DFT results

formula  symmetry  method  result
Sr$_{3}$Rh$_{2}$Ge$_{7}$  Cmmm, No. 65  r2SCAN meta-GGA  occupation n_4d per Rh atom 8.4; centroid of the occupied Rh 4d PDOS (E$_{F}$ = 0) -2.88 eV; occupation n_4s per Ge atom 1.6; centroid of the occupied Ge 4s PDOS (E$_{F}$ = 0) -8.32 eV; occupation n_4p per Ge atom 2.9; centroid of the occupied Ge 4p PDOS (E$_{F}$ = 0) -2.64 eV
La$_{2}$Ga$_{4}$O$_{9}$  Pbam, No. 55  r2SCAN meta-GGA  occupation n_4p per Ga atom 0.8; centre of gravity of the occupied Ga 4p states with respect to the top of the valence band -3.11 eV; occupation n_2p per O atom 4.9; centre of gravity of the occupied O 2p states with respect to the top of the valence band -1.92 eV
PdCuAuGa  Pmmm  r2SCAN meta-GGA  average volume per atom 14.6 Å3/atom
Na$_{2}$Zn$_{2}$O$_{3}$  P2$_{1}$/c, No. 14  r2SCAN meta-GGA  effective hole mass parallel to b 0.65 m_e; m$_{h}$* (4° from a*) 1.5 m_e; hole effective mass at 4° from the c axis 2.7 m_e
Sc$_{3}$PdAu$_{2}$  P4/mmm, No. 123  r2SCAN meta-GGA  EFG V$_{zz}$ (Pd) -0.44 ×10²¹ V/m²; Pd-site field-gradient asymmetry parameter 0.00; magnitude of e²qQ/h at the Pd site 6.96 MHz; highest ν$_{NQR}$(Pd) 2.09 MHz
Sr2Au4In5  Immm  r2SCAN meta-GGA  D(E$_{F}$) with spin-orbit interaction 0.36 per eV per atom
NbIrGa  P$\bar{6}$m2, No. 187  r2SCAN meta-GGA  interband contribution to ε$_{2}$ at 0.5 eV 19; interband contribution to ε$_{2}$ at 0.75 eV 4.8; interband contribution to ε$_{2}$ at 1 eV 2.7; interband contribution to ε$_{2}$ at 1.25 eV 5.4; interband contribution to ε$_{2}$ at 1.5 eV 13; interband contribution to ε$_{2}$ at 2 eV 22
cobalt pyroarsenate (Co$_{2}$As$_{2}$O$_{7}$)  P$\bar{1}$, No. 2  r²SCAN+U  calculated band-gap energy 2.54 eV
Te$_{2}$S$_{3}$Cl  P$\bar{1}$, No. 2  r²SCAN+rVV10  EFG V$_{zz}$ (Cl) 10.5 ×10²¹ V/m²; Cl-site field-gradient asymmetry parameter 0.65; magnitude of e²qQ/h at the Cl site 20.8 MHz; highest ν$_{NQR}$(Cl) 11.1 MHz
Zr$_{3}$AgZn$_{2}$  P4/mmm, No. 123  r2SCAN meta-GGA  shortest Zr–Zn distance 2.86 Å; shortest Zr–Ag distance 2.99 Å
Y$_{8}$Pt$_{3}$AsTe$_{4}$  R$\bar{3}$m, No. 166  r²SCAN+rVV10  interband contribution to ε$_{2}$ at 3 eV 10; interband contribution to ε$_{2}$ at 5 eV 8.9
CrPdPt$_{6}$  P4/mmm, No. 123  r2SCAN meta-GGA  PDOS(E$_{F}$) of chromium 3d orbitals per eV per atom of Cr 1.21; PDOS(E$_{F}$) of palladium 4d orbitals per eV per atom of Pd 0.99; PDOS(E$_{F}$) of platinum 5d orbitals per eV per atom of Pt 1.21